Compound; Case; Method; Remark; Lowest-formation-energy charge state across the whole amorphous InGaZnO₄ band gap [e]
Ti_Al near the a-Al₂O₃/a-InGaZnO₄ interface; 1.3 Å into the a-Al₂O₃ from interface 1; HSE06; "one site in one model; shallow levels aren't counted"; 1
Hf on Ga's site near the interface of amorphous HfO2 on amorphous InGaZnO4; 3.3 Å into the amorphous InGaZnO4 from interface 1, at a site bonded to 4 O; HISS; "one site in one model; shallow levels aren't counted"; 1